Simulation summary

DFT-PBE run on GeBi₂Te₄, two-dimensional structure, +2% uniaxial strain along a shortest lattice vector, other dimensions held (remark: doubtful: the gap is so narrow that the bands may be inverted) finished: directionally averaged hole effective mass (harmonic mean) = 0.616 m0
DFT-r2SCAN run on Cu2ScAlO4 (P-3m1) (remark: doubtful) finished: directionally averaged hole effective mass (harmonic mean) = 2.095 m0